Computed values

| formula | symmetry | case | theory | calculated E_g [eV] |
|---|---|---|---|---|
| Ni₂PtMn | Pmm2, #25 | under biaxial strain of +1% in the (001) plane | DFT-LDA | 0.00 |
| InB₂N₃ | Amm2, #38 | - | HSE06@PBE | 1.47 |